An O atom (bonded to 1 In and 2 Ga at 1.81 to 2.23 Å) in low-density amorphous InGaZnO$_{4}$ (5.24 g/cm³) (sample 3, generated by quenching, no defect introduced) was studied in r2SCAN with semicore states (remark: such values missed their lab check; a learned potential made the glass), where its C_Q(¹⁷O) equals 5.23 MHz.